* otherwise H-terminated Si(001)-(2×1), reaction Al(CH3)3(g) → Al(CH3)2* + CH3* (dissociative adsorption) at the two atoms of one dimer (bare Si and bare Si), computational cell spanning 2.36 nm^2: HSE06-D3(BJ)//r2SCAN+rVV10 (remark: its k-points omit Γ, so the gap may be too wide) calculated band gap of the thin slab before the reaction step (surface states included) 1.56 eV, top of the slab's occupied states referenced to vacuum before the step -5.34 eV, vacuum-aligned lowest empty level of the slab before the surface reaction -3.78 eV, calculated thin-slab band gap including surface states with the products adsorbed 2.40 eV
* α-cristobalite SiO<sub>2</sub>(101) surface with 4.9 NH<sub>2</sub>/nm², reaction NH2* + aniline → NHPh* + NH3 (surface group's replacement), computational cell spanning 1.63 nm^2: HSE06-D3(BJ)//r2SCAN+rVV10 (remark: the surface is metastable, as it has a lower form) calculated band gap of the thin slab before the reaction step (surface states included) 6.01 eV, top of the slab's occupied states referenced to vacuum before the step -6.71 eV, vacuum-aligned lowest empty level of the slab before the surface reaction -0.71 eV, calculated thin-slab band gap including surface states after the reaction and removal of any gaseous product 4.62 eV, energy of the slab's highest occupied state with respect to vacuum after reaction and desorption of any gaseous byproduct -5.49 eV, position of the reacted slab's lowest empty electronic state relative to E<sub>vac</sub> after release of any product gas -0.87 eV
* amorphous Si3N4 with 4.3 NH2 and 4.3 NH per nm², etch step (*N)3Si(NH2) + HF(g) → (*N)3SiF + NH3(g) (HF replacing NH2, with a neighbouring group of the surface as the proton's relay), at the Si that starts bonded to N at 1.72, N at 1.75, N at 1.77 and N at 1.77 Å, whose 1.72 Å bond breaks, 1.16 nm² cell: HSE06-D3(BJ)//r2SCAN+rVV10 (remark: one patch of a glass that a learned potential made; one site of one small amorphous model; the surface is metastable, as it has a lower form) calculated initial thin-slab band gap including surface states 4.34 eV, highest occupied orbital energy of the initial slab on the absolute vacuum scale -5.17 eV, LUMO level of the slab before the etch step (E<sub>vac</sub> = 0) -0.83 eV